Simulation summary

DFT-PBEsol run on Pb at the Cu(111)/β-Si₃N₄(0001) coincidence interface, one impurity atom per 0.50 nm², near-coincidence match of 9:1 surface cells, in-plane rotation 0°, misfit accommodated by straining Si₃N₄ -0.3% and -0.3% (remark: not checked against measurements; an idealized interface, with no sites tried inside the Si3N4) finished: solute segregation energy to the lowest-energy site from a substitutional site in bulk Cu (negative if bound) = -0.83 eV
HSE06-D3(BJ)//r²SCAN+rVV10 run on 6-fold site of α-AlF₃(01-12), reaction Al* + 3 F* + 3 Htfac(g) → Al vacancy + Al(tfac)3(g) + 3 HF(g) (tfac = trifluoroacetylacetonate) at a top Al atom (originally bonded to 6 F), surface unit cell of 1.92 nm² (remark: r2SCAN+rVV10 missed its lab check on which materials etch) finished: overall reaction energy per removed atom = 4.00 eV
PBEsol + non-self-consistent spin-orbit coupling on rescaled r²SCAN geometries run on cubic purple plague (AuAl₂) in Fm-3m, cubic, isolated 0.21 nm thick (110) slab, conduction along [1-10] at 300 K, thickness of 1 atomic plane (remark: not checked against measurements) finished: width-normalized ballistic conductance at ΔE_F = -0.2 eV = 2.68 G₀/nm, width-normalized ballistic conductance at ΔE_F = -0.1 eV = 3.25 G₀/nm, width-normalized ballistic conductance at ΔE_F = +0.1 eV = 3.69 G₀/nm, width-normalized ballistic conductance at ΔE_F = +0.2 eV = 3.92 G₀/nm
PBEsol ΔSCF on r²SCAN+rVV10 geometries run on α-cristobalite SiO₂(101) slab with single (Q3) silanols at a coverage of 4.9 nm⁻², O atom (in C4H10AlO3; bonded to O and C) of the adsorbed product of the step O-AlEt2* + O3 → O-AlEt(OOOEt)* (earlier: AlEt3 monomer binds at O-H and loses Et as C2H6), 0.61 nm⁻² coverage (remark: not checked against measurements; the product may have lower forms) finished: O 1s binding energy shift relative to O bonded to O in gas-phase O₃ = -2.99 eV
DFT (r2SCAN) run on non-crystalline In–Ga–Zn oxide with [In]:[Ga]:[Zn] = 1:2:1, In atom (bonded to 6 O at 2.12 to 2.23 Å), pristine structure from quench run 5 (remark: such values missed their lab check, which had only other elements; a learned potential made the glass) finished: indium-115 quadrupolar coupling C_Q = 177 MHz, η_Q = 0.32
LAK on r²SCAN geometries run on a-GaZnO (Ga:Zn = 5:1), O atom (bonded to 2 Ga and 1 Zn; to 3 Ga and 1 Zn without the defect; 3.68 Å from the defect) at interstitial H (charge -1; as a hydroxyl; nearest metals Ga at 2.3 Å, Ga at 2.6 Å, Ga at 2.7 Å, Zn at 3.0 Å and Ga at 3.2 Å) (remark: such values missed their lab check; a learned potential made the glass; metals trap two of the electrons; includes a lasting rearrangement of the glass) finished: ¹⁷O quadrupole coupling constant (C_Q) = 4.89 MHz
DFT-PBEsol run on hexagonal vanadium disilicide (VSi₂) in P6₂22, hexagonal, substitutional boron on the silicon site (B_Si) (remark: not checked against measurements) finished: relative formation energy of B (most stable site = 0) under extreme Si-rich conditions, at which a native defect forms at no energy cost = 1.19 eV
ωB97M-V//r²SCAN+rVV10 run on bare amorphous Al2O3, ligand transfer O* + TiF4 → O-TiF3* + F*, which hands F to a top Al atom (originally bonded to 3 O), 1.11 nm² cell (remark: not checked against measurements; a higher saddle may lie on the way; one patch of a glass that a learned potential made) finished: energy barrier from the adsorbed state = 0.45 eV, transition-state energy relative to the separated reactants = -2.17 eV